Calculated properties

Q: What does r2SCAN meta-GGA give for rhombohedral scandium oxide Sc2O3 (space group #167)?
A: The m_h* (ab plane) is 6.8 m_0 and the c-axis hole mass m_h,c is 3.8 m_0.

Q: What does r²SCAN+rVV10 give for monoclinic strontium europium iodide SrEuI4 (space group #10)?
A: The m*_h,b is 15 m_0.

Task: estimate the r²SCAN+rVV10 result for tetragonal francium palladium bromide Fr2PdBr5 (space group #123).
Answer: m_h* (ab plane) 6.1 m_0 and c-axis hole mass m_h,c 0.035 m_0

Task: estimate the r2SCAN meta-GGA result for monoclinic copper indium fluoride CuIn2F8 (space group #12).
Answer: hole effective mass m_h* at 24° to the [101] axis 1.8 m_0 and m*_h,b 6.1 m_0

Q: What does r2SCAN meta-GGA give for orthorhombic NaLiNH (space group #62)?
A: The m*_h,b is 0.76 m_0 and the c-axis hole mass m_h,c is 2.5 m_0.

Q: What does r²SCAN+rVV10 give for rhombohedral rubidium plutonium telluride RbPuTe2 (space group #166)?
A: The m_h* (ab plane) is 0.25 m_0 and the c-axis hole mass m_h,c is 2.5 m_0.

Q: What does r²SCAN+U give for tetragonal MnAs2O4 (space group #135)?
A: The c-axis hole mass m_h,c is 2.0 m_0.

Q: What does r²SCAN+rVV10 give for orthorhombic barium platinum selenide Ba3PtSe2 (space group #71)?
A: The m*_h,b is 0.89 m_0, the c-axis hole mass m_h,c is 0.92 m_0 and the a-axis hole effective mass is 1.2 m_0.

Q: What does r²SCAN+rVV10 give for tetragonal Ac2ONI (space group #119)?
A: The m_h* (ab plane) is 1.1 m_0.

Task: estimate the r2SCAN meta-GGA result for Ra2Pt3O8 (space group C2/m).
Answer: m_h* (9° from a) 1.1 m_0, m*_h,b 3.5 m_0 and hole effective mass at 9° from the c* axis 3.6 m_0

Q: What does r²SCAN+rVV10 give for MgHg4S5 (space group I-4m2)?
A: The m_h* (ab plane) is 0.63 m_0 and the c-axis hole mass m_h,c is 1.7 m_0.

Q: What does r2SCAN meta-GGA give for monoclinic K3BrF6 (space group #14)?
A: The m_h* (2° from a) is 20 m_0.

Task: estimate the r2SCAN meta-GGA result for trigonal cesium protactinium vanadium oxide CsPaV2O8 (space group #164).
Answer: m_h* (ab plane) 2.8 m_0 and c-axis hole mass m_h,c 4.5 m_0

Task: estimate the r2SCAN meta-GGA result for SnTc(PO4)2 (space group C2/m).
Answer: hole effective mass perpendicular to the bc plane 3.0 m_0, m*_h,b 5.2 m_0 and c-axis hole mass m_h,c 23 m_0

Q: What does r²SCAN+rVV10 give for orthorhombic BaYAgTe2S (space group #63)?
A: The a-axis hole effective mass is 0.31 m_0, the m*_h,b is 0.60 m_0 and the c-axis hole mass m_h,c is 1.7 m_0.

Task: estimate the r2SCAN meta-GGA result for monoclinic cerium beryllium sulfide Ce2BeS4 (space group #11).
Answer: hole effective mass at 5° from the c axis 33 m_0

Q: What does r²SCAN+rVV10 give for triclinic C10H12AgN7O3 (space group #2)?
A: The hole effective mass m_h* at 4° to the [1−10] axis is 2.7 m_0 and the hole effective mass m_h* at 9° to the [01−1] axis is 25 m_0.

Task: estimate the r²SCAN+rVV10 result for orthorhombic cesium manganese vanadium sulfide Cs2MnVS4 (space group #70).
Answer: a-axis hole effective mass 1.3 m_0 and m*_h,b 44 m_0

Task: estimate the r²SCAN+U result for monoclinic manganese gold oxide MnAuO3 (space group #11).
Answer: m*_h,b 3.4 m_0, a-axis hole effective mass 4.9 m_0 and hole effective mass perpendicular to the ab plane 29 m_0

Task: estimate the r2SCAN meta-GGA result for monoclinic potassium calcium fluoride K2Ca3F8 (space group #12).
Answer: m*_h,b 11 m_0

Q: What does r²SCAN+rVV10 give for orthorhombic Rb5SiAs3 (space group #62)?
A: The m*_h,b is 1.9 m_0, the c-axis hole mass m_h,c is 2.0 m_0 and the a-axis hole effective mass is 6.8 m_0.

Q: What does r²SCAN+rVV10 give for rhombohedral PuHCl (space group #166)?
A: The m_h* (ab plane) is 2.1 m_0.

Task: estimate the r²SCAN+rVV10 result for rhombohedral bismuth copper uranium sulfide Bi2CuUS6 (space group #146).
Answer: m_h* (ab plane) 2.6 m_0 and c-axis hole mass m_h,c 4.9 m_0

Task: estimate the r²SCAN+rVV10 result for monoclinic Rb2Zn2Te2S (space group #12).
Answer: m*_h,b 0.27 m_0, hole effective mass at 4° from the c axis 3.5 m_0 and hole effective mass at 4° from the normal to the bc plane 4.0 m_0